LaSb3 (space group C2/m) by r²SCAN+rVV10 => average QTAIM charge of La 1.51 e, average QTAIM charge of Sb -0.50 e
La₂FeRuAs₂O₂ (space group No. 115) by r2SCAN => average QTAIM charge of La 2.00 e, average QTAIM charge of Fe 0.51 e, average QTAIM charge of Ru -0.27 e, average QTAIM charge of As -0.77 e, average QTAIM charge of O -1.35 e
Y4CPS2 (space group P2/m) by r2SCAN => average QTAIM charge of Y 1.84 e, average QTAIM charge of C -2.32 e, average QTAIM charge of P -1.96 e, average QTAIM charge of S -1.53 e
LaAc2ThBi4 (space group P2/m) by r²SCAN+rVV10 => average QTAIM charge of La 1.54 e, average QTAIM charge of Ac 1.68 e, average QTAIM charge of Th 1.75 e, average QTAIM charge of Bi -1.66 e
FeIrPd (space group No. 129) by r2SCAN => average QTAIM charge of Fe 0.74 e, average QTAIM charge of Ir -0.41 e, average QTAIM charge of Pd -0.33 e
Ta5Pt3 (space group Cmmm) by r2SCAN => average QTAIM charge of Ta 0.88 e, average QTAIM charge of Pt -1.47 e
Sc₃CuN (space group No. 63) by r2SCAN => average QTAIM charge of Sc 1.40 e, average QTAIM charge of Cu -2.18 e, average QTAIM charge of N -2.03 e
Y12Co6Pb (space group Im-3) by r2SCAN => average QTAIM charge of Y 1.25 e, average QTAIM charge of Co -1.87 e, average QTAIM charge of Pb -2.33 e
Sr₅Ga₉ (space group No. 166) by r2SCAN => average QTAIM charge of Sr 1.27 e, average QTAIM charge of Ga -0.70 e
Ag2PbP2O7 (space group P-1) by r2SCAN => average QTAIM charge of Ag 0.71 e, average QTAIM charge of Pb 1.52 e, average QTAIM charge of P 3.85 e, average QTAIM charge of O -1.52 e
SrAu₂Sb (space group No. 63) by r2SCAN => average QTAIM charge of Sr 1.43 e, average QTAIM charge of Au -0.68 e, average QTAIM charge of Sb -0.07 e
SrNiC (space group No. 129) by r²SCAN+rVV10 => average QTAIM charge of Sr 1.07 e, average QTAIM charge of Ni 0.39 e, average QTAIM charge of C -1.33 e